Simulation summary

MgSnO2 (P4/nmm)
functional: r2SCAN+rVV10
E_f: -2.01 eV/atom

MnPtCoNi5 (Pmmm)
functional: PBEsol
E_f: -0.04 eV/atom

Ge3Si11 (R3m)
functional: revTPSS
E_f: 0.01 eV/atom

K5Cl4I (R-3m)
functional: LAK
remark: doubtful: it includes the strain energy of another functional's geometry
E_f: -2.20 eV/atom